First-principles data

1. vacancy-compensated Lu-doped Pca2₁ Hf0.5Zr0.5O2, Lu on 6.25% of cation sites and vacancies on 1.56% of O sites, stress-free, one quasi-random Hf15Zr15Lu2O63 cell, lowest unconstrained path found for polarization reversal in 32 formula units: r2SCAN meta-GGA (remark: not checked against measurements) polarization switching barrier 42.0 meV per formula unit
2. antipolar Pbca phase of ZrO2 with Sc and Nb substituted on 3.12% and 3.12% of the cation sites, respectively, stress-free, one quasi-random Zr30ScNbO64 cell: DFT-LDA (remark: not checked against measurements) shortest axis of the pseudocubic unit cell 4.978 angstrom, middle pseudocubic lattice parameter 5.025 angstrom, longest edge of the pseudocubic cell 5.204 angstrom
3. gas-phase electron–Zn(SiCl3)Cl collision process yielding the Zn(SiCl3)⁺ fragment ion, a neutral Cl atom and 2 free electrons: ωB97M-V//ωB97X-D3(BJ) (remark: not checked against measurements) 0 K thermochemical threshold energy 11.73 eV
4. Al(acac) adsorbed on Al/Sc-terminated Al3Sc(111), acac: acetylacetonate: rev-vdW-DF2 net adsorbate charge (Bader partitioning of the electron density) -0.39 e, adsorption-induced work function change at a coverage of one adsorbate per 1.16 nm² -1.17 eV, highest adsorbate normal-mode frequency (harmonic approximation) 3115 cm^-1
5. gas-phase dissociative electron attachment e⁻ + ZnMe2(OMe2) → ZnMe(OMe2)⁻ (as loosely held pieces) + CH3: r2SCAN-D4//ωB97X-D3(BJ) (remark: not checked against measurements) 0 K thermochemical threshold energy 2.27 eV
6. sp²-hybridized amorphous BN, one Ne atom, at one cell's bottleneck, in a ring of 9 B and 9 N atoms, centred 2.17 Å from the nearest atom of the undisturbed glass, closest contact Ne to N 2.36 Å: transition-state theory on r2SCAN+rVV10 (remark: not checked against measurements; the glass is a bond-switching model; uncertain by an order of magnitude or more; a real film may be far more permeable) decadic logarithm of the gas permeability coefficient in mol·m⁻¹·s⁻¹·Pa⁻¹ for that cell at infinite dilution and 25 °C -22.1, decadic logarithm of the gas permeability coefficient in mol·m⁻¹·s⁻¹·Pa⁻¹ for that cell at infinite dilution and 200 °C -19.0, decadic logarithm of the gas permeability coefficient in mol·m⁻¹·s⁻¹·Pa⁻¹ for that cell at infinite dilution and 400 °C -17.4
7. the gas-phase dissociative electron attachment e⁻ + BMe3(OH2) → BMe2(OH2) + CH3⁻: B2GP-PLYP-D3(BJ)//ωB97X-D3(BJ) (remark: not checked against measurements) 0 K thermochemical threshold energy 4.24 eV
8. monoclinic (P21/c) Hf0.5Zr0.5O2 with N on 1.56% of the anion sites and F on 1.56% of the anion sites, stress-free, one quasi-random Hf16Zr16O62NF cell: r2SCAN meta-GGA (remark: not checked against measurements) shortest axis of the pseudocubic unit cell 5.143 angstrom, middle pseudocubic lattice parameter 5.201 angstrom, longest edge of the pseudocubic cell 5.319 angstrom
9. a free-standing (11-20) film of 10 cation layers cut from wurtzite (P63mc) AlN, bare: r2SCAN+rVV10 (remark: not checked against measurements) effective coordination number (ECN) in cation layer 1 from the surface, top and bottom averaged 3.0, effective coordination number (ECN) in cation layer 2 from the surface, top and bottom averaged 4.0, effective coordination number (ECN) in cation layer 3 from the surface, top and bottom averaged 4.0, effective coordination number (ECN) in cation layer 4 from the surface, top and bottom averaged 4.0, effective coordination number (ECN) in cation layer 5 from the surface, top and bottom averaged 4.0
10. a free-standing (112) film of 8 cation layers cut from tetragonal (P42/nmc) ZrO2, indexed on a 3.6 × 3.6 × 5.2 Å cell, with 1 × (O replaced by 2 Cl) on each face per 37 Å² cell: one-shot HSE06 on r2SCAN+rVV10 orbitals and geometries (remark: this method missed its lab check; it may have no barrier to the lower form; only metastable; the k-mesh can miss a band edge) ionization energy from the bulk VBM averaged over both surfaces 9.89 eV
11. reaction Mo(PhEt)* → Mo* + PhEt* on Mo(110) precovered with 8.0 O per nm², 1.12 nm² cell, PhEt: ethylbenzene: rev-vdW-DF2 (remark: this method missed its lab check on clean surfaces' barriers; the clean surface was searched harder than the layer; only an estimate, as no saddle converged; it binds differently on the clean surface) coverage-induced shift of the transition-state energy from its clean-surface value, both relative to the gas phase 2.58 eV
12. initially bare Si(100), with buckled dimers (p(2×2)), then modified (added HCl: 1.7 per nm²), recoil ejection of Cl from the surface, kick along the outward normal to the Cl atom, which has 1 Cl-Si bond to the surface and is outermost, 1.18 nm² cell at 0 K: r2SCAN molecular dynamics (remark: not checked against measurements) residual outward E_k of escaped Cl (est., E_recoil = 5.04 eV) 0.14 eV, residual outward E_k of escaped Cl (est., E_recoil = 6.06 eV) 1.39 eV